{"compound": "NiHf2P2", "space_group": "No. 194", "method": "DFT-r2SCAN", "unscreened free-electron (Drude) plasma energy [eV]": 2.61, "lowest principal unscreened plasma frequency [eV]": 2.48, "lowest volume plasmon energy E_p [eV]": 19.78, "percentage of solar radiation absorbed by an opaque slab [%]": 45, "daylight transmittance of a 10 nm film [%]": 21, "width of the hyperbolic region [eV]": 0.00}
{"compound": "AgPd2Ca5", "space_group": "No. 140", "method": "DFT-r2SCAN", "unscreened free-electron (Drude) plasma energy [eV]": 2.88, "lowest volume plasmon energy E_p [eV]": 9.28, "localised surface plasmon Q factor (−ε_1/ε_2) for 633 nm light": 1.0, "percentage of solar radiation absorbed by an opaque slab [%]": 35, "daylight transmittance of a 10 nm film [%]": 46, "width of the hyperbolic region [eV]": 0.00}
{"compound": "AlAg6MgBa2", "space_group": "No. 166", "method": "DFT-r2SCAN", "unscreened free-electron (Drude) plasma energy [eV]": 3.60, "lowest principal unscreened plasma frequency [eV]": 2.83, "lowest volume plasmon energy E_p [eV]": 7.70, "localised surface plasmon Q factor (−ε_1/ε_2) for 633 nm light": 1.2, "percentage of solar radiation absorbed by an opaque slab [%]": 33, "daylight transmittance of a 10 nm film [%]": 44}
{"compound": "GaAgSr3", "space_group": "No. 63", "method": "r2SCAN+rVV10", "unscreened free-electron (Drude) plasma energy [eV]": 3.06, "lowest principal unscreened plasma frequency [eV]": 2.77, "lowest volume plasmon energy E_p [eV]": 9.59, "localised surface plasmon Q factor (−ε_1/ε_2) for 633 nm light": 0.74, "percentage of solar radiation absorbed by an opaque slab [%]": 39, "daylight transmittance of a 10 nm film [%]": 49}
{"compound": "Rh4Zn3Ge", "space_group": "I4/mmm", "method": "DFT-r2SCAN", "unscreened free-electron (Drude) plasma energy [eV]": 5.82, "lowest principal unscreened plasma frequency [eV]": 5.74, "lowest volume plasmon energy E_p [eV]": 19.12, "percentage of solar radiation absorbed by an opaque slab [%]": 43, "daylight transmittance of a 10 nm film [%]": 24, "width of the hyperbolic region [eV]": 0.00}
{"compound": "Rh3RuHf4", "space_group": "No. 139", "method": "DFT-r2SCAN", "unscreened free-electron (Drude) plasma energy [eV]": 5.35, "lowest principal unscreened plasma frequency [eV]": 5.25, "lowest volume plasmon energy E_p [eV]": 12.33, "localised surface plasmon Q factor (−ε_1/ε_2) for 633 nm light": 0.08, "percentage of solar radiation absorbed by an opaque slab [%]": 42, "daylight transmittance of a 10 nm film [%]": 39}
{"compound": "Sc2SiP", "space_group": "Cmcm", "method": "DFT-r2SCAN", "unscreened free-electron (Drude) plasma energy [eV]": 3.01, "lowest principal unscreened plasma frequency [eV]": 2.40, "lowest volume plasmon energy E_p [eV]": 17.10, "percentage of solar radiation absorbed by an opaque slab [%]": 55, "daylight transmittance of a 10 nm film [%]": 29, "width of the hyperbolic region [eV]": 0.00}
{"compound": "Sn9In2Ba", "space_group": "No. 166", "method": "DFT-r2SCAN", "unscreened free-electron (Drude) plasma energy [eV]": 4.61, "lowest principal unscreened plasma frequency [eV]": 4.42, "lowest volume plasmon energy E_p [eV]": 11.81, "localised surface plasmon Q factor (−ε_1/ε_2) for 633 nm light": 0.70, "percentage of solar radiation absorbed by an opaque slab [%]": 24, "daylight transmittance of a 10 nm film [%]": 14}